Simulation summary

Within WC, tetragonal ZrNi6Al (P4/mmm) is found to have an electronic DOS in a window of about ±0.2 eV centered on the Fermi energy of 0.732 states/eV per atom.

RuB2 (Pmmn) (+1.5% shear strain between [001] and [100]) was studied in HISS, where its electronic DOS in a window of about ±0.2 eV centered on the Fermi energy equals 0.102 states/eV per atom, its elastic strain energy equals 0.875 meV per atom and its tangential stress equals 2.087 GPa.

Within PBEsol, rhombohedral Y2GeS (R-3m) is found to have an electronic DOS in a window of about ±0.2 eV centered on the Fermi energy of 0.297 states/eV per atom, an average Fermi velocity of 4.446 10⁵ m/s, a Hill-averaged shear modulus GH of 42.92 GPa, an aggregate Young's modulus Y (VRH) of 109.0 GPa, an elastic tensor component C11 of 122.9 GPa and an elastic tensor component C12 of 53.93 GPa.

Within PBEsol, cubic MgScPtAu (F-43m) (fixed MgScPtCu cell) is found to have an electronic DOS in a window of about ±0.2 eV centered on the Fermi energy of 0.441 states/eV per atom and an average Fermi velocity of 8.442 10⁵ m/s.